With DFT (r2SCAN), we obtain for an O atom occupying a N lattice site (O_N) in hafnium molybdenum nitride (HfMoN) (space group P4/nmm) (1 in 8) a lattice parameter a of 3.172 Å, a c lattice constant of 7.828 Å, an average nearest-neighbor distance at the 6-coordinate dopant site of 2.292 Å and a lattice volume change on a per-atom basis of -0.138 %. Calculations on a P atom occupying a Te lattice site (P_Te) in indium antimony telluride (In3SbTe2) (space group P-3m1) (1 in 8) with DFT (r2SCAN) yield a lattice parameter a of 4.331 Å, a c lattice constant of 10.55 Å, an average nearest-neighbor distance at the 6-coordinate dopant site of 2.866 Å and a lattice volume change on a per-atom basis of -2.825 %. Calculations on a Ti atom occupying a Si lattice site (Ti_Si) in dimagnesium silicate (Mg2SiO4) (space group Cmc21) (1 in 10) with hybrid DFT (HSE06) yield a lattice parameter a of 2.774 Å, a cell parameter along the b axis of 9.416 Å, a c lattice constant of 9.400 Å, an average nearest-neighbor distance at the 6-coordinate dopant site of 1.951 Å and a lattice volume change on a per-atom basis of 1.482 %. With hybrid DFT (HSE06), we obtain for strontium calcium sulfide (Sr4CaS5) (space group I4/mmm) a lattice parameter a of 4.228 Å, a c lattice constant of 29.83 Å, a ρ of 3.430 g/cc, a mean nearest-neighbor separation of 2.942 Å and a minimum interatomic distance of 2.892 Å. With DFT (r2SCAN), we obtain for Fe6Co4PtNi intermetallic (space group P4mm) a lattice parameter a of 2.802 Å and a c lattice constant of 18.15 Å. With DFT (r2SCAN), we obtain for a Hf atom occupying a Sc lattice site (Hf_Sc) (site 2 of 3) in yttrium scandium nitride (YSc5N6) (space group P4/mmm) (1 in 20) a lattice parameter a of 3.240 Å, a c lattice constant of 13.69 Å, an average nearest-neighbor distance at the 6-coordinate dopant site of 2.233 Å and a lattice volume change on a per-atom basis of -0.096 %. Calculations on TaW3S3Se5 (space group Pm) with r2SCAN+D3(BJ) yield a lattice parameter a of 5.695 Å, a cell parameter along the b axis of 3.290 Å and a c lattice constant of 12.74 Å. With DFT (r2SCAN), we obtain for a Cd atom occupying a Zr lattice site (Cd_Zr) (6-fold site) in Zr3AlC2 MAX phase (space group P63/mmc) (1 in 18) a lattice parameter a of 3.345 Å, a c lattice constant of 19.96 Å, an average nearest-neighbor distance at the 6-coordinate dopant site of 2.521 Å and a lattice volume change on a per-atom basis of 0.723 %.